First-principles data

| Crystal | Space group | System | Theory | Remark | Direction-averaged residual resistivity per atomic percent in the dilute limit [μΩ cm per at.%] | dρ_0,a/dc (c → 0) [μΩ cm per at.%] | dρ_0,b/dc (c → 0) [μΩ cm per at.%] | Dilute-limit defect resistivity per at.% for current along c [μΩ cm per at.%] |
|---|---|---|---|---|---|---|---|---|
| ZrSi2 | Cmcm | interstitial B | r²SCAN + defect scattering theory | not checked against measurements | 35.4 | 25.6 | 58.0 | 22.6 |